DFT results

ZrS2 (zirconium disulphide), atomically thin sheet by DFT-r2SCAN (remark: doubtful: it includes the strain energy of another functional's geometry) → heat of formation -1.79 eV/atom
TaNbW2C2N2 (space group Pmm2), 1 + 1 superlattice by AM05 → density of states within about 0.4 eV of the Fermi energy 0.140 states/eV per atom
FeW (space group Pm-3m), 1/1 SL by DFT-PBEsol → density of states within about 0.4 eV of the Fermi energy 0.969 states/eV per atom, degree of spin polarisation around E_F 42.41 %, largest local magnetic moment (spin contribution) 1.695 μ_B, polarization-averaged intraband plasma energy 5.789 eV, direction-averaged resistivity scaling figure of merit (ρ_0λ) 6.436 10⁻¹⁶ Ω m², G_VRH 62.42 GPa
MoS2 (moly disulfide), atomically thin sheet, bilayer, 180° twist, S above a hollow site by optB88-vdW → electron affinity 4.42 eV